When SnNbBa2O6 [#123] is calculated with MACE-MPA-0 (machine-learned potential), the mean atomic volume is 14.8 Å3/atom.